Relaxed structures from a DFT study of Gd on In's site in InAlP2 (P-4m2)

They can include metastable forms and reference structures, such as a clean host or a free molecule. Learned potentials proposed many of the starting structures, and made any amorphous part.

A periodic cell (Al12GdIn11P24), relaxed in r2SCAN with forces of up to 0.20 eV/Å left:
48
Lattice="-4.0164 -8.0328 -5.6938 4.0164 -8.0328 5.6938 -8.0328 4.0164 5.6938" pbc="T T T"
Gd -4.02 -8.034 -5.671
Al -1.986 -10.073 -2.8
Al -6.042 -5.994 -2.806
Al -1.984 -5.991 -2.796
P -6.028 -8.029 -1.553
P -1.996 -8.032 -1.557
P -1.995 -12.088 -1.543
P -6.037 -3.991 -1.526
P -2 -3.984 -1.529
In -8.031 -8.026 -0.005
In -4.006 -8.016 -0.018
In -8.034 -4.002 0.018
In -4.015 -4.007 0.007
P -0.017 -10.05 1.521
P -4 -10.029 1.513
P -4.021 -6.02 1.547
P -0.021 -6.021 1.521
P -8.041 -6.025 1.555
P -8.039 -1.992 1.562
P -4.012 -2.002 1.558
P 0.007 -13.939 1.677
P 0.004 -2.127 1.677
Al -6 -10.028 2.796
Al -2.012 -10.045 2.833
Al -6.028 -6.025 2.84
Al -2.013 -6.022 2.838
Al -6.024 -2.005 2.845
Al -2.027 -2.037 2.892
P -5.926 -12.05 4.027
P 1.913 -8.041 4.013
P -6.025 -8.041 4.122
P -2.016 -8.036 4.118
P -6.026 -4.018 4.131
P -6.019 0.008 4.13
P -2.028 -4.041 4.167
In -8.025 -8.04 5.685
In -4.016 -8.04 5.674
In -0.008 -8.046 5.668
In -8.027 -4.019 5.691
In -4.034 -4.027 5.703
In 0.004 -4.023 5.687
In -8.022 0.003 5.688
P -4.016 -6.042 7.232
P 0.027 -6.041 7.219
P -4.017 -2.001 7.229
Al -6.045 -6.048 8.491
Al -1.981 -6.042 8.492
Al -6.048 -2 8.488

A periodic cell (Al12GdIn11P24, charge +2), relaxed in r2SCAN:
48
Lattice="-4.0164 -8.0328 -5.6938 4.0164 -8.0328 5.6938 -8.0328 4.0164 5.6938" pbc="T T T"
Al -2.064 -10.096 -2.866
Al -6.297 -6.071 -2.909
P -5.898 -4.072 -1.67
P -6.082 -8.048 -1.593
P -2.067 -8.037 -1.609
P -2.091 -11.93 -1.545
P -1.967 -4.036 -1.421
In -7.911 -4.11 -0.235
In -4.086 -7.997 -0.035
In -4.049 -4.054 0.059
Gd -11.032 -3.913 0.695
P -0.822 -14.08 0.948
P -8.078 -2.068 1.399
P -0.022 -10.056 1.542
P -3.997 -9.999 1.505
P -8.108 -6.007 1.472
P -4.036 -2.006 1.513
P -4.013 -6.053 1.57
P -0.091 -2.106 1.614
P 0.087 -6.117 1.682
Al -6.004 -10.022 2.76
Al -2.029 -10.048 2.83
Al -6.071 -6.03 2.793
Al -6.048 -2.031 2.784
Al -1.989 -6.057 2.878
Al -2.078 -2.068 2.886
Al 2.126 -5.954 3.041
Al -9.591 -1.978 3.152
P -5.973 -12.039 3.97
P -1.879 -8.073 4.145
P -6.02 -8.03 4.091
P -6.077 -4.024 4.077
P -6.076 -0.054 4.113
P -2.063 -4.055 4.167
P 2.539 -7.394 4.963
In -3.964 -8.022 5.589
In -8.073 -7.939 5.554
In 0.152 -7.984 5.733
In -8 -4 5.697
In -4.092 -3.984 5.661
In -0.066 -4.017 5.729
In -4.059 -0.037 5.667
In -7.907 -0.082 5.832
P -4.075 -6.025 7.19
P -0.245 -6.027 7.25
P -4.041 -2.014 7.251
Al -6.035 -6.498 8.251
Al -2.145 -6.066 8.561

A periodic cell (Al12GdIn11P24, charge +4), relaxed in r2SCAN:
48
Lattice="-4.0164 -8.0328 -5.6938 4.0164 -8.0328 5.6938 -8.0328 4.0164 5.6938" pbc="T T T"
Al -2.072 -9.996 -2.88
Al -6.192 -6.013 -2.799
P -2.093 -11.877 -1.572
P -5.816 -4.005 -1.606
P -6.064 -8.008 -1.549
P -2.034 -8.037 -1.546
P -1.958 -4.072 -1.436
In -0.091 -11.995 -0.105
In -7.758 -4.155 -0.089
In -4.071 -11.871 -0.012
In -4.048 -7.882 -0.028
Gd -11.127 -4.076 0.113
In -3.976 -3.997 0.108
In 0.075 -4.093 0.177
P -0.756 -14.193 0.996
P -8.101 -2.091 1.389
P -0.04 -10.065 1.545
P -3.95 -9.877 1.501
P -8.103 -6.066 1.497
P -4.013 -5.992 1.619
P -4.042 -1.954 1.611
P -0.082 -2.006 1.566
P 0.061 -6.11 1.692
Al -5.979 -10.015 2.653
Al -6.076 -6.098 2.824
Al -6.102 -2.135 2.811
Al -2.008 -10.012 2.858
Al -1.987 -5.993 2.893
Al -2.035 -1.99 2.907
Al 2.063 -5.882 3.002
Al -9.65 -2.037 3.114
P -5.459 -12.285 3.53
P -6.072 -8.132 4.107
P -6.089 -4.105 4.102
P -1.926 -8.009 4.168
P -2.055 -3.992 4.172
P -6.096 -0.21 4.19
P 2.38 -7.309 4.956
In -4.026 -8.077 5.574
In 0.098 -8.147 5.644
In -4.094 -3.982 5.646
In -8.003 -4.005 5.723
In -4.037 -0.072 5.69
P -4.143 -6.068 7.136
P -4.062 -2.056 7.274
P -0.336 -5.485 7.708
Al -6.075 -6.547 8.243
Al -2.337 -6.396 8.535

A periodic cell (Al12GdIn11P24, charge +1, atomic moments summing to 0.4 μB), relaxed in r2SCAN with forces of up to 0.12 eV/Å left:
48
Lattice="-4.0164 -8.0328 -5.6938 4.0164 -8.0328 5.6938 -8.0328 4.0164 5.6938" pbc="T T T"
Al -6.293 -6.082 -2.933
Al -2.051 -10.072 -2.831
P -5.891 -4.085 -1.683
P -6.073 -8.044 -1.591
P -2.017 -8.007 -1.601
P -2.072 -11.937 -1.547
P -1.939 -4.048 -1.414
In -7.879 -4.072 -0.199
In -4.047 -8.005 -0.06
In -4.023 -4.047 0.04
Gd -10.99 -3.847 0.769
P -0.866 -14.157 0.881
P -0.008 -10.061 1.541
P -4.001 -10.005 1.494
P -8.091 -5.998 1.49
P -8.022 -2.068 1.453
P -4.018 -2.011 1.525
P -4.014 -6.056 1.557
P -0.053 -2.089 1.62
P 0.078 -6.114 1.665
Al -2.025 -10.056 2.816
Al -6 -10.028 2.776
Al -6.059 -6.031 2.806
Al -6.027 -2.031 2.798
Al -1.994 -6.058 2.867
Al -2.047 -2.059 2.874
Al -9.885 -1.931 2.935
Al 2.095 -5.967 3.03
P -5.951 -12.025 4.008
P -1.92 -8.077 4.133
P -6.017 -8.035 4.106
P -6.053 -4.028 4.094
P -6.061 -0.047 4.128
P -2.058 -4.053 4.161
P 2.459 -7.476 4.867
In -3.974 -8.056 5.628
In -8.067 -7.983 5.584
In 0.105 -7.997 5.715
In -8.009 -4.003 5.682
In -4.076 -3.99 5.681
In -0.054 -4.029 5.717
In -4.047 -0.023 5.679
In -7.92 -0.07 5.824
P -4.074 -6.028 7.213
P -0.26 -6.035 7.248
P -4.04 -2.007 7.262
Al -6.033 -6.433 8.336
Al -2.144 -6.047 8.589

A periodic cell (Al12GdIn11P24, charge +3, atomic moments summing to 0.5 μB), relaxed in r2SCAN with forces of up to 0.21 eV/Å left:
48
Lattice="-4.0164 -8.0328 -5.6938 4.0164 -8.0328 5.6938 -8.0328 4.0164 5.6938" pbc="T T T"
Al -2.028 -10.084 -2.87
Al -6.31 -6.124 -2.904
P -5.902 -4.105 -1.699
P -2.101 -11.941 -1.559
P -6.061 -8.067 -1.583
P -2.044 -8.017 -1.589
P -1.947 -3.995 -1.382
In -7.908 -4.169 -0.248
In -4.078 -8.012 -0.015
In -4.062 -4.081 0.051
P -0.949 -14.12 0.823
Gd -10.827 -3.667 0.954
P -8.058 -2.077 1.411
P -0.027 -10.095 1.526
P -4 -10.031 1.513
P -8.076 -6.034 1.481
P -4.022 -2.05 1.532
P -4.005 -6.064 1.566
P 0.071 -6.09 1.648
P -0.038 -1.957 1.571
Al -6.002 -10.054 2.777
Al -2.032 -10.075 2.816
Al -6.049 -6.044 2.793
Al -6.025 -2.049 2.797
Al -1.988 -6.06 2.864
Al -2.029 -2.058 2.868
Al -9.362 -1.946 3.327
P -6.102 -12.046 4.076
P -5.993 -8.053 4.081
P -1.903 -8.09 4.115
P -2.035 -4.056 4.13
P -6.056 -4.043 4.08
P -6.077 -0.06 4.116
P 2.372 -7.323 4.908
In -8.045 -7.945 5.5
In -3.956 -8.022 5.597
In -4.061 -3.991 5.631
In -7.964 -4.02 5.711
In -0.076 -4.022 5.718
In -4.049 -0.045 5.652
In 0.031 -8.035 5.774
In -7.879 0.001 5.866
P -4.071 -6.027 7.176
P -4.004 -2.024 7.219
P -0.263 -6.015 7.262
Al -6.029 -6.512 8.238
Al -2.172 -6.066 8.585
Al -5.91 -1.897 8.606

A periodic cell (Al24GdIn23P48), relaxed in r2SCAN:
96
Lattice="0 8.0328 11.3876 8.0328 -12.0491 0 8.0328 12.0491 0" pbc="T T T"
In 8.039 -8.005 0.002
In 4.019 -4.017 0.004
In 8.038 -4.01 0.008
In 12.054 -4.017 0.003
In 8.034 -0.003 0.001
In 4.021 4.013 0
In 8.037 8.002 0.007
Gd 8.031 12.045 0.029
P 8.036 2 1.545
P 4.021 6.021 1.548
P 12.051 6.02 1.548
P 8.038 -6.011 1.561
P 4.012 -2.008 1.554
P 8.034 -2.004 1.556
P 12.056 -2.008 1.553
P 4.015 2.005 1.553
P 12.058 2.007 1.552
P 8.036 6 1.554
P 8.041 -9.926 1.657
P 8.033 9.923 1.663
Al 6.023 -2.008 2.849
Al 10.045 -2.009 2.849
Al 6.03 2.004 2.842
Al 10.041 2.002 2.84
Al 6.025 6.017 2.85
Al 10.045 6.016 2.849
Al 6.022 -6.023 2.851
Al 10.05 -6.021 2.853
Al 2.027 2.041 2.889
Al 14.048 2.039 2.882
Al 6.008 10.007 2.891
Al 10.057 10.01 2.892
P 6.028 -4.016 4.144
P 10.047 -4.014 4.144
P 2.009 0.004 4.143
P 6.027 0.001 4.139
P 10.047 0.001 4.138
P 14.065 0.002 4.136
P 6.038 4.007 4.136
P 10.037 4.004 4.135
P 2.037 4.038 4.174
P 14.04 4.035 4.171
P 6.006 8.004 4.175
P 10.063 8.005 4.172
In 8.037 -4.017 5.691
In 4.014 0.011 5.685
In 8.037 0.004 5.686
In 12.061 0.012 5.681
In 0.005 4.015 5.692
In 4.048 4.014 5.701
In 8.037 4.013 5.697
In 12.027 4.011 5.697
In 4.006 8.018 5.718
In 8.036 8.026 5.698
In 12.065 8.019 5.712
In 8.035 12.048 5.697
P 8.034 -6.03 7.239
P 8.035 -2.002 7.233
P 4.024 2.006 7.248
P 8.036 2.006 7.246
P 12.049 2.006 7.246
P 4.035 6.003 7.248
P 12.032 6.004 7.239
P 8.034 10.038 7.243
P 4.034 10.059 7.22
P 12.036 10.054 7.219
P 8.035 14.056 7.246
P 8.035 6.019 7.25
Al 6.004 -1.994 8.502
Al 10.063 -1.992 8.502
Al 6.028 2.005 8.546
Al 10.042 2.006 8.543
Al 2.026 6.006 8.514
Al 10.037 6.021 8.547
Al 14.039 6.005 8.509
Al 6.026 10.042 8.538
Al 10.042 10.041 8.536
Al 6.025 14.057 8.541
Al 10.044 14.057 8.541
Al 6.03 6.02 8.55
P 2.091 8.036 9.734
P 13.977 8.032 9.731
P 6.03 -0.007 9.836
P 10.046 -0.005 9.834
P 2.01 4.015 9.839
P 6.031 4.012 9.845
P 10.043 4.012 9.842
P 14.062 4.016 9.839
P 6.036 8.033 9.835
P 10.035 8.034 9.834
P 6.028 12.048 9.835
P 10.047 12.047 9.833
In 4.029 8.032 11.381
In 12.04 8.033 11.38
In 8.038 12.037 11.383
In 12.053 12.046 11.386

A periodic cell (Al12GdIn11P24), relaxed in HSE06 with forces of up to 0.18 eV/Å left:
48
Lattice="-4.0164 -8.0328 -5.6938 4.0164 -8.0328 5.6938 -8.0328 4.0164 5.6938" pbc="T T T"
Gd -4.02 -8.033 -5.675
Al -1.987 -10.075 -2.807
Al -6.04 -5.995 -2.811
Al -1.987 -5.99 -2.803
P -1.995 -8.031 -1.564
P -1.998 -12.088 -1.538
P -6.024 -8.028 -1.55
P -6.035 -3.993 -1.52
P -1.994 -3.984 -1.526
In -8.029 -8.03 -0.003
In -4 -8.016 -0.021
In -0.003 -8.035 0.001
In -8.04 -4 0.013
In -4.01 -4.009 0.004
P -0.015 -10.059 1.512
P -4.001 -10.024 1.51
P -8.038 -6.022 1.546
P -4.021 -6.022 1.541
P -0.02 -6.012 1.514
P -4.013 -2.002 1.549
P -8.038 -1.992 1.555
P 0.007 -13.966 1.663
P 0.004 -2.099 1.664
Al -6.001 -10.033 2.801
Al -2.01 -10.043 2.835
Al -6.027 -6.024 2.843
Al -2.013 -6.025 2.84
Al -6.023 -2.004 2.847
Al -2.025 -2.035 2.887
P -5.949 -12.05 4.044
P 1.941 -8.04 4.028
P -6.029 -8.043 4.128
P -2.022 -8.037 4.132
P -6.033 -4.016 4.141
P -6.02 0.009 4.138
P -2.027 -4.039 4.169
In -8.029 -8.054 5.687
In -4.024 -8.033 5.68
In 0.002 -8.049 5.659
In -4.033 -4.031 5.702
In 0.002 -4.022 5.689
In -8.022 0.018 5.693
P -4.015 -6.037 7.239
P 0.027 -6.049 7.209
P -4.019 -2.01 7.227
Al -6.047 -6.043 8.497
Al -1.977 -6.037 8.499
Al -6.048 -2.004 8.494

A periodic cell (Al12GdIn11P24, charge +2), relaxed in HSE06 with forces of up to 0.13 eV/Å left:
48
Lattice="-4.0164 -8.0328 -5.6938 4.0164 -8.0328 5.6938 -8.0328 4.0164 5.6938" pbc="T T T"
Al -2.061 -10.103 -2.869
Al -6.31 -6.074 -2.904
P -5.897 -4.072 -1.673
P -6.081 -8.05 -1.582
P -2.063 -8.046 -1.604
P -2.093 -11.941 -1.541
P -1.965 -4.045 -1.415
In -7.907 -4.114 -0.231
In -4.083 -7.993 -0.037
In -4.053 -4.057 0.055
Gd -11.054 -3.911 0.69
P -0.836 -14.058 0.949
P -8.064 -2.067 1.386
P -0.028 -10.055 1.537
P -3.993 -9.992 1.498
P -8.105 -6.007 1.471
P -4.032 -2.013 1.511
P -4.019 -6.052 1.564
P -0.096 -2.114 1.613
P 0.081 -6.119 1.679
Al -5.999 -10.02 2.76
Al -2.032 -10.042 2.836
Al -6.072 -6.028 2.798
Al -6.042 -2.033 2.785
Al -1.997 -6.055 2.873
Al -2.08 -2.069 2.893
Al 2.125 -5.958 3.03
Al -9.56 -1.988 3.159
P -5.968 -12.039 3.972
P -6.012 -8.03 4.097
P -6.071 -4.022 4.085
P -6.075 -0.057 4.118
P -1.878 -8.065 4.151
P -2.064 -4.059 4.175
P 2.519 -7.377 4.97
In -8.069 -7.932 5.545
In -3.96 -8.017 5.591
In 0.141 -7.987 5.738
In -7.996 -4 5.696
In -4.09 -3.981 5.664
In -0.068 -4.008 5.728
In -4.06 -0.033 5.669
In -7.905 -0.089 5.83
P -4.073 -6.023 7.184
P -0.248 -6.019 7.237
P -4.033 -2.01 7.244
Al -6.036 -6.511 8.245
Al -2.143 -6.07 8.56

A periodic cell (Al12GdIn11P24, charge +4), relaxed in HSE06 with forces of up to 0.12 eV/Å left:
48
Lattice="-4.0164 -8.0328 -5.6938 4.0164 -8.0328 5.6938 -8.0328 4.0164 5.6938" pbc="T T T"
Al -2.068 -10.001 -2.88
Al -6.2 -6.015 -2.785
P -2.096 -11.884 -1.562
P -5.814 -4.002 -1.604
P -6.066 -8.012 -1.534
P -2.026 -8.046 -1.538
P -1.952 -4.077 -1.428
In -0.088 -11.992 -0.11
In -7.752 -4.154 -0.083
In -4.078 -11.866 -0.014
In -4.044 -7.876 -0.031
Gd -11.149 -4.074 0.086
In -3.978 -3.997 0.107
In 0.079 -4.1 0.178
P -0.781 -14.179 0.99
P -8.092 -2.084 1.381
P -0.046 -10.066 1.54
P -3.951 -9.872 1.494
P -8.098 -6.066 1.498
P -4.021 -5.989 1.614
P -4.04 -1.96 1.616
P -0.084 -2.011 1.568
P 0.055 -6.113 1.689
Al -5.975 -10.013 2.657
Al -6.076 -6.096 2.831
Al -6.101 -2.137 2.812
Al -2.013 -10.011 2.859
Al -1.994 -5.994 2.886
Al -2.036 -1.993 2.916
Al 2.062 -5.878 2.989
Al -9.625 -2.043 3.124
P -5.439 -12.283 3.533
P -6.065 -8.132 4.114
P -6.085 -4.103 4.111
P -1.931 -8.006 4.167
P -2.057 -4 4.175
P -6.093 -0.213 4.194
P 2.354 -7.293 4.952
In 0.086 -8.167 5.638
In -4.023 -8.071 5.577
In -4.091 -3.978 5.646
In -8 -4.007 5.723
In -4.041 -0.067 5.694
P -4.139 -6.061 7.131
P -4.053 -2.053 7.267
P -0.33 -5.476 7.701
Al -6.075 -6.561 8.234
Al -2.328 -6.398 8.53

A periodic cell (Al12GdIn11P24, charge +1, net moment 1 μB), relaxed in HSE06 with forces of up to 0.13 eV/Å left:
48
Lattice="-4.0164 -8.0328 -5.6938 4.0164 -8.0328 5.6938 -8.0328 4.0164 5.6938" pbc="T T T"
Al -6.307 -6.087 -2.924
Al -2.05 -10.078 -2.837
P -5.89 -4.082 -1.686
P -6.07 -8.047 -1.578
P -2.015 -8.015 -1.6
P -2.075 -11.949 -1.545
P -1.928 -4.053 -1.403
In -7.881 -4.074 -0.203
In -4.042 -8.002 -0.063
In -4.024 -4.045 0.034
Gd -11.01 -3.833 0.771
P -0.903 -14.143 0.87
P -8.008 -2.07 1.444
P -0.014 -10.063 1.537
P -3.997 -9.997 1.491
P -4.021 -6.053 1.547
P -8.087 -5.996 1.486
P -4.014 -2.014 1.521
P -0.06 -2.087 1.615
P 0.068 -6.118 1.663
Al -5.995 -10.026 2.779
Al -2.027 -10.049 2.824
Al -6.058 -6.029 2.811
Al -6.021 -2.03 2.801
Al -2.005 -6.057 2.863
Al -2.049 -2.06 2.88
Al -9.857 -1.938 2.943
Al 2.094 -5.971 3.014
P -5.958 -12.027 4.012
P -1.915 -8.068 4.144
P -6.008 -8.035 4.117
P -6.051 -4.025 4.104
P -6.055 -0.046 4.137
P -2.056 -4.057 4.169
P 2.45 -7.465 4.862
In -3.967 -8.053 5.633
In -8.064 -7.982 5.581
In 0.107 -8 5.714
In -8.011 -4.005 5.681
In -4.074 -3.991 5.682
In -0.054 -4.019 5.719
In -4.043 -0.021 5.686
In -7.91 -0.076 5.829
P -4.076 -6.029 7.208
P -0.263 -6.03 7.234
P -4.028 -2.009 7.254
Al -6.036 -6.452 8.327
Al -2.144 -6.051 8.586

A periodic cell (Al12GdIn11P24, charge +3, net moment 1 μB), relaxed in HSE06:
48
Lattice="-4.0164 -8.0328 -5.6938 4.0164 -8.0328 5.6938 -8.0328 4.0164 5.6938" pbc="T T T"
Al -2.036 -10.088 -2.879
Al -6.31 -6.127 -2.911
P -5.891 -4.108 -1.702
P -2.1 -11.938 -1.557
P -6.056 -8.066 -1.579
P -2.041 -8.022 -1.594
P -1.945 -4.003 -1.384
In -7.9 -4.167 -0.257
In -4.069 -8.011 -0.02
In -4.058 -4.084 0.047
P -0.942 -14.132 0.815
Gd -10.825 -3.677 0.951
P -8.045 -2.09 1.401
P -0.029 -10.094 1.524
P -4.005 -10.027 1.503
P -8.079 -6.024 1.475
P -4.012 -2.05 1.527
P -0.042 -1.945 1.549
P -4.004 -6.066 1.565
P 0.07 -6.087 1.637
Al -5.997 -10.058 2.792
Al -2.039 -10.076 2.818
Al -6.051 -6.044 2.794
Al -6.014 -2.053 2.801
Al -1.986 -6.057 2.865
Al -2.018 -2.054 2.864
Al -9.346 -1.954 3.324
P -6.097 -12.041 4.095
P -5.99 -8.052 4.091
P -1.908 -8.088 4.121
P -2.038 -4.052 4.137
P -6.059 -4.045 4.089
P -6.066 -0.065 4.124
P 2.308 -7.302 4.907
In -8.051 -7.95 5.501
In -3.959 -8.027 5.605
In -4.064 -3.993 5.637
In -7.966 -4.022 5.714
In -0.077 -4.021 5.715
In -4.042 -0.044 5.662
In -0.004 -8.029 5.793
In -7.88 0.007 5.855
P -4.059 -6.023 7.18
P -4.001 -2.03 7.227
P -0.27 -6.009 7.263
Al -6.025 -6.527 8.227
Al -2.166 -6.06 8.605
Al -5.917 -1.885 8.6

A periodic cell (Al12GdIn11P24), relaxed in DD-RSH-CAM with forces of up to 0.21 eV/Å left:
48
Lattice="-4.0164 -8.0328 -5.6938 4.0164 -8.0328 5.6938 -8.0328 4.0164 5.6938" pbc="T T T"
Gd -4.02 -8.033 -5.675
Al -1.987 -10.075 -2.807
Al -6.041 -5.995 -2.81
Al -1.987 -5.989 -2.803
P -6.023 -8.028 -1.556
P -1.994 -8.032 -1.571
P -1.998 -12.088 -1.543
P -6.036 -3.993 -1.525
P -1.993 -3.984 -1.531
In -8.029 -8.03 -0.004
In -3.999 -8.016 -0.022
In -0.003 -8.035 0.001
In -8.042 -4 0.013
In -4.01 -4.009 0.004
P -0.016 -10.059 1.518
P -4.001 -10.023 1.516
P -4.021 -6.022 1.547
P -0.02 -6.012 1.52
P -8.038 -6.022 1.552
P -8.038 -1.992 1.561
P -4.013 -2.001 1.554
P 0.006 -13.968 1.668
P 0.004 -2.097 1.669
Al -6.001 -10.033 2.802
Al -2.01 -10.044 2.835
Al -6.027 -6.024 2.844
Al -2.013 -6.024 2.84
Al -6.023 -2.004 2.847
Al -2.025 -2.035 2.887
P -5.952 -12.05 4.039
P 1.946 -8.04 4.024
P -6.029 -8.042 4.122
P -2.022 -8.037 4.126
P -6.033 -4.016 4.135
P -6.019 0.009 4.132
P -2.028 -4.039 4.163
In -8.028 -8.055 5.686
In -4.024 -8.033 5.679
In 0.004 -8.05 5.658
In -4.033 -4.031 5.703
In 0.002 -4.022 5.689
In -8.022 0.019 5.693
P -4.015 -6.038 7.246
P 0.027 -6.05 7.214
P -4.018 -2.01 7.234
Al -6.047 -6.043 8.498
Al -1.976 -6.037 8.499
Al -6.048 -2.004 8.494

A periodic cell (Al12GdIn11P24, charge +2), relaxed in DD-RSH-CAM:
48
Lattice="-4.0164 -8.0328 -5.6938 4.0164 -8.0328 5.6938 -8.0328 4.0164 5.6938" pbc="T T T"
Al -2.064 -10.101 -2.871
Al -6.315 -6.077 -2.906
P -5.887 -4.075 -1.686
P -6.082 -8.05 -1.588
P -2.066 -8.045 -1.612
P -2.093 -11.94 -1.547
P -1.965 -4.047 -1.416
In -7.9 -4.116 -0.239
In -4.083 -7.992 -0.037
In -4.054 -4.058 0.058
Gd -11.046 -3.904 0.698
P -0.843 -14.057 0.949
P -8.064 -2.07 1.385
P -0.027 -10.053 1.547
P -3.994 -9.991 1.503
P -8.107 -6.004 1.474
P -4.033 -2.011 1.515
P -4.019 -6.053 1.573
P -0.101 -2.108 1.614
P 0.084 -6.122 1.689
Al -6 -10.021 2.762
Al -2.033 -10.043 2.836
Al -6.074 -6.029 2.797
Al -6.044 -2.033 2.782
Al -1.995 -6.056 2.874
Al -2.082 -2.07 2.894
Al 2.128 -5.961 3.035
Al -9.562 -1.987 3.156
P -5.976 -12.039 3.97
P -1.874 -8.066 4.145
P -6.009 -8.03 4.091
P -6.074 -4.022 4.077
P -6.076 -0.059 4.113
P -2.062 -4.06 4.171
P 2.532 -7.384 4.966
In -8.067 -7.928 5.545
In -3.957 -8.015 5.592
In 0.148 -7.988 5.733
In -7.999 -4 5.696
In -4.093 -3.98 5.662
In -0.066 -4.01 5.73
In -4.06 -0.034 5.67
In -7.904 -0.091 5.832
P -4.076 -6.019 7.192
P -0.256 -6.024 7.241
P -4.034 -2.012 7.251
Al -6.036 -6.506 8.253
Al -2.148 -6.071 8.565

A periodic cell (Al12GdIn11P24, charge +4), relaxed in DD-RSH-CAM with forces of up to 0.12 eV/Å left:
48
Lattice="-4.0164 -8.0328 -5.6938 4.0164 -8.0328 5.6938 -8.0328 4.0164 5.6938" pbc="T T T"
Al -2.07 -10 -2.883
Al -6.203 -6.018 -2.788
P -2.094 -11.882 -1.57
P -5.804 -4.004 -1.617
P -6.066 -8.013 -1.541
P -2.028 -8.045 -1.548
P -1.953 -4.08 -1.43
In -0.087 -11.991 -0.108
In -7.743 -4.156 -0.088
In -4.075 -11.872 -0.014
In -4.044 -7.873 -0.032
Gd -11.135 -4.07 0.087
In -3.977 -3.994 0.111
In 0.08 -4.1 0.181
P -0.781 -14.182 0.994
P -8.095 -2.085 1.379
P -0.045 -10.063 1.549
P -3.951 -9.872 1.498
P -8.1 -6.066 1.502
P -4.021 -5.989 1.624
P -4.043 -1.953 1.623
P -0.089 -2.003 1.57
P 0.058 -6.116 1.697
Al -5.975 -10.016 2.659
Al -6.079 -6.099 2.831
Al -6.106 -2.139 2.809
Al -2.014 -10.011 2.86
Al -1.992 -5.994 2.886
Al -2.038 -1.993 2.916
Al 2.064 -5.879 2.993
Al -9.631 -2.042 3.117
P -5.44 -12.285 3.527
P -6.065 -8.134 4.109
P -6.087 -4.105 4.104
P -1.928 -8.006 4.161
P -2.056 -4 4.17
P -6.093 -0.219 4.189
P 2.364 -7.296 4.948
In 0.087 -8.155 5.643
In -4.022 -8.067 5.577
In -4.093 -3.977 5.645
In -8.002 -4.007 5.721
In -4.041 -0.069 5.694
P -4.143 -6.056 7.138
P -4.054 -2.056 7.276
P -0.335 -5.482 7.703
Al -6.076 -6.557 8.242
Al -2.333 -6.401 8.535

A periodic cell (Al12GdIn11P24, charge +1, net moment 1 μB), relaxed in DD-RSH-CAM with forces of up to 0.15 eV/Å left:
48
Lattice="-4.0164 -8.0328 -5.6938 4.0164 -8.0328 5.6938 -8.0328 4.0164 5.6938" pbc="T T T"
Al -6.311 -6.088 -2.927
Al -2.054 -10.079 -2.839
P -5.881 -4.084 -1.699
P -6.071 -8.047 -1.584
P -2.019 -8.012 -1.612
P -2.073 -11.95 -1.55
P -1.928 -4.048 -1.402
In -7.875 -4.075 -0.211
In -4.042 -8 -0.065
In -4.026 -4.044 0.037
Gd -11.002 -3.834 0.772
P -0.905 -14.146 0.872
P -8.013 -2.073 1.446
P -0.013 -10.057 1.545
P -3.998 -9.997 1.496
P -8.09 -5.993 1.49
P -4.016 -2.01 1.526
P -4.021 -6.054 1.555
P -0.066 -2.084 1.615
P 0.071 -6.122 1.673
Al -5.995 -10.026 2.779
Al -2.027 -10.048 2.823
Al -6.06 -6.03 2.81
Al -6.025 -2.031 2.798
Al -2.003 -6.058 2.864
Al -2.052 -2.06 2.881
Al -9.859 -1.929 2.944
Al 2.096 -5.977 3.021
P -5.964 -12.028 4.006
P -1.912 -8.069 4.138
P -6.006 -8.035 4.112
P -6.052 -4.025 4.096
P -6.054 -0.049 4.13
P -2.055 -4.058 4.164
P 2.466 -7.476 4.859
In -3.965 -8.051 5.634
In -8.061 -7.979 5.584
In 0.115 -8.001 5.708
In -8.014 -4.004 5.678
In -4.076 -3.991 5.681
In -0.052 -4.022 5.72
In -4.043 -0.022 5.687
In -7.906 -0.079 5.831
P -4.081 -6.026 7.217
P -0.269 -6.035 7.239
P -4.03 -2.01 7.261
Al -6.039 -6.439 8.34
Al -2.149 -6.053 8.588

A periodic cell (Al12GdIn11P24, charge +3, net moment 1 μB), relaxed in DD-RSH-CAM:
48
Lattice="-4.0164 -8.0328 -5.6938 4.0164 -8.0328 5.6938 -8.0328 4.0164 5.6938" pbc="T T T"
Al -2.039 -10.085 -2.882
Al -6.315 -6.131 -2.914
P -5.886 -4.112 -1.715
P -2.098 -11.935 -1.562
P -6.057 -8.067 -1.585
P -2.041 -8.019 -1.6
P -1.945 -4.003 -1.382
In -7.899 -4.169 -0.265
In -4.069 -8.011 -0.02
In -4.061 -4.086 0.049
P -0.953 -14.129 0.813
Gd -10.824 -3.663 0.957
P -8.044 -2.092 1.401
P -0.029 -10.092 1.535
P -4.005 -10.029 1.509
P -8.081 -6.023 1.479
P -4.012 -2.05 1.532
P -0.046 -1.935 1.549
P -4.004 -6.068 1.574
P 0.074 -6.089 1.648
Al -5.997 -10.059 2.792
Al -2.04 -10.076 2.818
Al -6.053 -6.045 2.794
Al -6.016 -2.053 2.798
Al -1.984 -6.058 2.866
Al -2.019 -2.055 2.864
Al -9.344 -1.951 3.323
P -6.111 -12.042 4.092
P -5.986 -8.053 4.085
P -1.903 -8.089 4.114
P -2.037 -4.053 4.132
P -6.062 -4.044 4.081
P -6.069 -0.067 4.118
P 2.327 -7.312 4.902
In -8.046 -7.947 5.503
In -3.955 -8.024 5.606
In -4.066 -3.992 5.634
In -7.968 -4.021 5.715
In -0.075 -4.024 5.715
In -4.044 -0.044 5.661
In 0.006 -8.032 5.786
In -7.878 0.007 5.86
P -4.063 -6.019 7.187
P -4 -2.03 7.232
P -0.277 -6.013 7.266
Al -6.026 -6.522 8.235
Al -2.171 -6.062 8.607
Al -5.912 -1.889 8.607
